Calculations on Rh2As (Fm-3m) with RPBE (remark: not checked against measurements) yield a λ of 0.162, a transport EPC constant λtr of 0.160 and a logarithmic mean phonon energy, ω_log of 15.9 meV.
Calculations on a slab model of the orthorhombic Pca21 ZrO2 (011) surface (free-standing, 8 cation layers) (polar axis c, at -3% biaxial strain, with 1 × (OH⁻ added on the positive face and H⁺ added on the negative face) per 36 Å² cell) with r2SCAN+rVV10 (remark: not checked against measurements; it may have no barrier to the lower form; only metastable) yield a (d_7,8 − d_bulk)/d_bulk for cation planes numbered from the +P face of -12.7 %.
Calculations on yttrium replacing silicon in β-trisilicon tetranitride (net spin 1 μB at charge 0 and 0 μB at charge -1) with DD-r2SCAN (remark: such values missed their lab check) yield an Eem for electron capture at q = 0 (vertical, if radiative) of 4.83 eV, a vertical photoionisation energy for electron release from charge state -1 of 6.54 eV, a vertical luminescence energy for valence-band hole capture, initial defect charge -1 of 0.41 eV and a vertical optical ionization energy, hole to the valence band, initial charge state 0 of 2.12 eV.
With r2SCAN, we obtain for an O atom (bonded to 1 In, 1 Ga and 2 Zn; 3.72 Å from the defect) at an O vacancy holding one H (charge +1; as H on metal; the missing O was bonded to 1 In, 2 Ga and 1 Zn; nearest metals Ga at 2.0 Å, Ga at 2.2 Å, Zn at 2.2 Å, In at 2.6 Å and Ga at 2.9 Å) in a-In–Ga–Zn–O with cation ratio In:Ga:Zn = 2:3:1 (remark: not checked against measurements; a learned potential made the glass; includes a lasting rearrangement of the glass; without the cell's charged background, about 0.2 eV higher per unit of positive charge; with the core hole its sign may differ) an O 1s binding energy shift in the initial-state approximation, relative to the O mean in the pristine film of 0.92 eV and an initial-state O 1s core-level shift (CLS) from the same atom's binding energy in the pristine structure of 0.88 eV.